Computed values

r²SCAN predicts that PdAgAuSn2 (P4/nmm) has a Fermi-level density of states of 0.34 per eV per atom.

r²SCAN gives Ca2Pt4ZnSi3 (No. 115) a Fermi-level density of states of 0.49 per eV per atom.

r²SCAN gives La2Al2Si (No. 63) a Fermi-level density of states of 0.40 per eV per atom.

r²SCAN gives MgNi4Al8 (I4/mmm) a Fermi-level density of states of 0.33 per eV per atom.

r2SCAN+rVV10 gives MgPtSe2 (No. 71) a Fermi-level density of states of 0.055 per eV per atom.

r²SCAN predicts that La2NiZnC (P4/mmm) has a Fermi-level density of states of 0.75 per eV per atom.

r²SCAN gives Nb6VW5 (No. 71) a Fermi-level density of states of 0.69 per eV per atom.

r²SCAN predicts that MgHfZrIn (No. 129) has a Fermi-level density of states of 0.67 per eV per atom.

r²SCAN gives Mo2Rh9Ir (P-1) a Fermi-level density of states of 0.96 per eV per atom.

r²SCAN gives Y2Rh2Ga (No. 71) a Fermi-level density of states of 0.50 per eV per atom.

r2SCAN+rVV10 gives BaIrBi2 (No. 63) a Fermi-level density of states of 0.46 per eV per atom.

r²SCAN gives Ba2Cu4GaGe3 (No. 115) a Fermi-level density of states of 0.48 per eV per atom.

r²SCAN predicts that Mg2Pd4InSn (No. 166) has a Fermi-level density of states of 0.32 per eV per atom.

r²SCAN predicts that CaMg8 (No. 139) has a Fermi-level density of states of 0.47 per eV per atom.

r²SCAN predicts that SrCu3Sn2 (No. 12) has a Fermi-level density of states of 0.36 per eV per atom.

r²SCAN predicts that Zr4IrN2 (No. 63) has a Fermi-level density of states of 0.41 per eV per atom.